With RPBE//rev-vdW-DF2, we obtain for the reaction Cu(P(CH3)3)Cp(g) + 1/2 CH3CH(CH3)OH(g) → Cu(s) + CpH(g) + P(CH3)3(g) + 1/2 CH3C(CH3)O(g) (remark: this method missed its lab check, putting depositions too far uphill) an E_elec(products) − E_elec(reactants) of -0.07 eV, a Gibbs reaction energy at 200 °C, all gases at 1 bar each of -0.85 eV, a Gibbs reaction energy at 300 °C, all gases at 1 bar each of -0.99 eV and a Gibbs reaction energy at 400 °C, all gases at 1 bar each of -1.12 eV.
With RPBE//rev-vdW-DF2, we obtain for the reaction Ni(CH2CHCH2)Cp(g) + 44/5 O2(g) → Ni(s) + 8 CO2(g) + 17/5 H2(g) + 8/5 H2O(g) (remark: this method missed its lab check, putting depositions too far uphill) an E_elec(products) − E_elec(reactants) of -36.03 eV, a Gibbs reaction energy at 200 °C, all gases at 1 bar each of -37.87 eV, a Gibbs reaction energy at 300 °C, all gases at 1 bar each of -38.19 eV and a Gibbs reaction energy at 400 °C, all gases at 1 bar each of -38.53 eV.
Calculations on the reaction Zr(N(CH3)2)3Cp(g) + 13/2 Al(CH3)3(g) → ZrAl3(s) + 7/2 Al(CH3)2Cp(g) + 3 CH3NCH2(g) + 14 H2(g) with RPBE//rev-vdW-DF2 (remark: this method missed its lab check, putting depositions too far uphill) yield an E_elec(products) − E_elec(reactants) of 10.28 eV, a Gibbs reaction energy at 200 °C, all gases at 1 bar each of 1.83 eV, a Gibbs reaction energy at 300 °C, all gases at 1 bar each of 0.55 eV and a Gibbs reaction energy at 400 °C, all gases at 1 bar each of -0.76 eV.
Calculations on the formation of Pt(s), N2(g) and 6 HF(g) from PtF6(g) and 2 NH3(g) with r²SCAN+rVV10//rev-vdW-DF2 (remark: this method missed its lab check, putting depositions too far uphill) yield an E_elec(products) − E_elec(reactants) of -6.79 eV, a Gibbs reaction energy at 200 °C, all gases at 1 bar each of -9.62 eV, a Gibbs reaction energy at 300 °C, all gases at 1 bar each of -10.16 eV and a Gibbs reaction energy at 400 °C, all gases at 1 bar each of -10.71 eV.
With RPBE//rev-vdW-DF2, we obtain for Ti(CH3CH(CH3)O)4(g) + 4SiH3Cl(g) = TiSi2(s) + 4CH3C(CH3)O(g) + 2SiCl2(g) + 8H2(g) (remark: this method missed its lab check, putting depositions too far uphill) an E_elec(products) − E_elec(reactants) of 6.95 eV, a Gibbs reaction energy at 200 °C, all gases at 1 bar each of 0.06 eV, a Gibbs reaction energy at 300 °C, all gases at 1 bar each of -1.17 eV and a Gibbs reaction energy at 400 °C, all gases at 1 bar each of -2.40 eV.
Calculations on the reaction 3 HfCpCl3(g) + 21/4 N2H4(g) → Hf3N4(s) + 3 CpH(g) + 3/2 H2(g) + 9/4 N2(g) + 9 HCl(g) + 2 NH3(g) with r²SCAN+rVV10//rev-vdW-DF2 (remark: this method missed its lab check, putting depositions too far uphill) yield an E_elec(products) − E_elec(reactants) of 2.42 eV, a Gibbs reaction energy at 200 °C, all gases at 1 bar each of -5.01 eV, a Gibbs reaction energy at 300 °C, all gases at 1 bar each of -6.18 eV and a Gibbs reaction energy at 400 °C, all gases at 1 bar each of -7.37 eV.
Calculations on the reaction 3 WOF4(g) + 3/4 (CH3)3CNH2(g) → W(s) + 2 WF6(g) + 3 CO(g) + 33/8 H2(g) + 3/8 N2(g) with r²SCAN+rVV10//rev-vdW-DF2 (remark: this method missed its lab check, putting depositions too far uphill) yield an E_elec(products) − E_elec(reactants) of 8.15 eV, a Gibbs reaction energy at 200 °C, all gases at 1 bar each of 3.64 eV, a Gibbs reaction energy at 300 °C, all gases at 1 bar each of 2.90 eV and a Gibbs reaction energy at 400 °C, all gases at 1 bar each of 2.16 eV.
With RPBE//rev-vdW-DF2, we obtain for the overall reaction MoI4(g) + 2 SiH4(g) = MoSi2(s) + 4 H2(g) + 2 I2(g) (remark: this method missed its lab check, putting depositions too far uphill) an E_elec(products) − E_elec(reactants) of -0.12 eV, a Gibbs reaction energy at 200 °C, all gases at 1 bar each of -1.60 eV, a Gibbs reaction energy at 300 °C, all gases at 1 bar each of -1.88 eV and a Gibbs reaction energy at 400 °C, all gases at 1 bar each of -2.16 eV.